Computed values

niobium disilicide (NbSi2) in P6222, no. 180, Bi_Si, chemical potentials bounded by the elemental phases or spontaneous vacancy formation, competing compounds not considered | PBEsol on r2SCAN geometries (remark: not checked against measurements) | solution energy (Nb-rich, Bi from bulk Bi): 1.91 eV | solution energy (Si-rich, Bi from bulk Bi): 2.90 eV
Ni atom inserted into amorphous Zr2Al2O7, defect charge 0, energetically preferred site of each cell, arithmetic mean over cells | PBEsol on r2SCAN geometries (remark: not checked against measurements; a learned potential made the glass; charge or spin leaves the guest in some cells) | solution energy (against bulk Ni): 2.24 eV | solution energy (against a free Ni atom): -3.22 eV
Ta atom inserted into amorphous Ta4N5, largest-void insertion with ionic relaxation, mean of the per-site values | RPBE on r2SCAN geometries (remark: not checked against measurements; a learned potential made the glass; the glass settled further at some sites; an estimate, as the glass settled further at some sites) | solution energy (against bulk Ta): 0.40 eV
AlTi2C in P63/mmc, no. 194, one P atom captured by the Ti monovacancy, 5 Ti and 7 Al around P, one Al hop giving V_Al + Al_Ti, vacancy E_f included, P uptake from PH3 with H2 evolution, removed Ti relative to its elemental phase | RPBE on rescaled r2SCAN geometries (remark: not checked against measurements) | solution energy (without zero-point energy): 1.41 eV | solution energy (with zero-point energy from r2SCAN): 1.21 eV